Simulation summary

- hydroxylated hexagonal La2O3(0001), with 10.0 OH per nm², In atom (in C2H6In; bonded to 2 C, and to 2 O of the surface) of the adsorbed product of the step O-H* + InMe3 → O-InMe2* + CH4, coverage 0.83 per nm²: r²SCAN+rVV10 (remark: one of several forms of this termination; the surface is metastable, as it has a lower form; the product may have lower forms) smallest bonded In–C distance 2.18 Å, length of the longest indium–carbon bond 2.19 Å, distance from In to the nearest surface O atom 2.11 Å, longest adsorbate–surface In–O bond 2.16 Å, height h above the top non-H atom of the adsorbate-free slab 1.1 Å